Simulation summary

## wurtzite GaN in P63mc, Fe on Ga's site next to Li on Ga's site, charge -1, spin 3, about Cs symmetry, nucleus: Ga with 4 N at 1.92 to 1.95 Å, 5.23 Å from the atom with the most spin
PBEsol on HSE06 geometries results
remark: a state with opposed spins is lower; not HSE06's ground state; not a gapped ground state in this method; the isotropic part lacks core polarization
Fermi contact term for ⁶⁹Ga: -11.9 MHz
dipolar hyperfine coupling T(⁶⁹Ga) (A∥ = A_iso + 2T): 0.45 MHz

## beta-Ga2O3, substitutional tellurium impurity at the oxygen site (Te_O), charge +1, spin 1/2, on the O site with 3 Ga at a mean 1.91 Å, about Cs symmetry, nucleus: Ga with 4 O at 1.82 to 1.89 Å, 3.12 Å from the atom with the most spin, mean of 2 alike
PBEsol on HSE06 geometries results
remark: this charge is never the stable one; the isotropic part lacks core polarization
Fermi contact term for ⁶⁹Ga: -19.9 MHz
dipolar hyperfine coupling T(⁶⁹Ga) (A∥ = A_iso + 2T): 1.02 MHz